Calculated properties

With r2SCAN+D3(BJ)-ATM, we obtain for Cd2ZnSeTe2 [I-4m2] (+3.6% shear strain between [001] and [100]) an E_strain of 2.942 meV/atom and a stress in shear of 0.862 GPa.
With DFT (LDA), we obtain for Mg2Pb3S5 [R-3m] (+2% uniaxial strain along [1-100], other dimensions held) an E_strain of 2.892 meV/atom and a longitudinal stress in uniaxial tension (+) or compression (−) of 2.062 GPa.
Calculations on Au2CuSn [R3m] (-1.5% biaxial strain in the (10-10) plane, other dimensions held) with SevenNet-0 (machine-learned potential) yield an E_strain of 5.234 meV/atom and a mean in-plane normal stress in the tension-positive convention of -2.957 GPa.
With PET-MAD-S 1.6 (machine-learned potential), we obtain for Cs2K2ZnP2 [R-3m] (+0.75% biaxial strain in the (11-20) plane) an E_strain of 0.454 meV/atom and a mean in-plane normal stress in the tension-positive convention of 0.244 GPa.
Calculations on Mg2NF [I41/amd] (-2% biaxial strain in the (110) plane) with DFT-PBEsol yield an E_strain of 7.457 meV/atom and a mean in-plane normal stress in the tension-positive convention of -5.257 GPa.
Calculations on geikielite (MgTiO3) [R-3] (-4.5% uniaxial strain along [0001]) with DFT-PBEsol yield an E_strain of 15.80 meV/atom and a longitudinal stress in uniaxial tension (+) or compression (−) of -10.69 GPa.
Calculations on orthorhombic barium disilicide (+1% uniaxial strain along [001]) with PET-OMat-S (machine-learned potential) yield an E_strain of 0.383 meV/atom and a longitudinal stress in uniaxial tension (+) or compression (−) of 0.417 GPa.
Calculations on HfCoGe2 [P4/nmm] (+3% biaxial strain in the (110) plane) with hybrid DFT (HSE06) yield an E_strain of 25.99 meV/atom and a mean in-plane normal stress in the tension-positive convention of 8.474 GPa.
Calculations on cesium zirconium chloride [P-3m1] (+1% uniaxial strain along [1-100]) with MS1 yield an E_strain of 0.122 meV/atom and a longitudinal stress in uniaxial tension (+) or compression (−) of 0.200 GPa.
Calculations on α-germanium telluride (+3.6% shear strain between [11-20] and [1-100]) with DFT (r2SCAN) yield an E_strain of 4.093 meV/atom and a stress in shear of 1.292 GPa.
With SevenNet-l3i5 (machine-learned potential), we obtain for V4NiPd [Cmmm] (-1.5% biaxial strain in the (001) plane) an E_strain of 2.331 meV/atom and a mean in-plane normal stress in the tension-positive convention of -1.782 GPa.
With DFT-PBEsol, we obtain for delafossite ScCuO2 [R-3m] (+1% biaxial strain in the (11-20) plane) an E_strain of 2.619 meV/atom and a mean in-plane normal stress in the tension-positive convention of 3.319 GPa.
Calculations on HfSnO4 [Cmmm] (-4.5% biaxial strain in the (001) plane) with DFT-PBEsol yield an E_strain of 58.39 meV/atom and a mean in-plane normal stress in the tension-positive convention of -17.18 GPa.
Calculations on polar orthorhombic zirconium dioxide (-0.5% biaxial strain in the (010) plane) with PET-OMat-S (machine-learned potential) yield an E_strain of 0.642 meV/atom and a mean in-plane normal stress in the tension-positive convention of -1.809 GPa.
With DFT (r2SCAN), we obtain for rhombohedral barium bismuthate (+2.25% biaxial strain in the (11-20) plane, other dimensions held) (remark: doubtful: the cells may differ in a second way, such as a distortion that only some of them made, so their differences needn't come from the stated change) an E_strain of 11.74 meV/atom.
With DFT (r2SCAN), we obtain for BiTeF [P63mc] (-2% biaxial strain in the (0001) plane) an E_strain of 6.142 meV/atom and a mean in-plane normal stress in the tension-positive convention of -1.800 GPa.
With r2SCAN+rVV10, we obtain for Al4As3Sb [Pmm2] (-0.5% biaxial strain in the (001) plane) an E_strain of 0.439 meV/atom and a mean in-plane normal stress in the tension-positive convention of -0.558 GPa.
With Stillinger-Weber (force field), we obtain for Cd3HgSTe3 [P3m1] (-1% uniaxial strain along [11-20]) an E_strain of 0.565 meV/atom and a longitudinal stress in uniaxial tension (+) or compression (−) of -0.576 GPa.
With DFT-PBEsol, we obtain for MgZn2In2O6 [R3m] (+2% biaxial strain in the (11-20) plane, other dimensions held) an E_strain of 8.972 meV/atom and a mean in-plane normal stress in the tension-positive convention of 5.436 GPa.
With optPBE-vdW, we obtain for O1-nickel dioxide (+0.75% uniaxial strain along [1-100]) an E_strain of 0.477 meV/atom and a longitudinal stress in uniaxial tension (+) or compression (−) of 2.182 GPa.
Calculations on Na2SnGeCl6 [R3] (-1% uniaxial strain along [1-100]) with DFT (r2SCAN) yield an E_strain of 0.083 meV/atom and a longitudinal stress in uniaxial tension (+) or compression (−) of -0.088 GPa.
With rev-vdW-DF2, we obtain for In2Al2PAs3 [P-4m2] (-1% biaxial strain in the (110) plane) an E_strain of 1.461 meV/atom and a mean in-plane normal stress in the tension-positive convention of -0.923 GPa.
With DFT (r2SCAN), we obtain for CaBi2SnO6 [R3] (+0.5% uniaxial strain along [11-20]) an E_strain of 0.052 meV/atom and a longitudinal stress in uniaxial tension (+) or compression (−) of 0.171 GPa.
Calculations on 1T-tin disulfide (+1.5% shear strain between [11-20] and [1-100]) with rev-vdW-DF2 yield an E_strain of 0.720 meV/atom and a stress in shear of 0.665 GPa.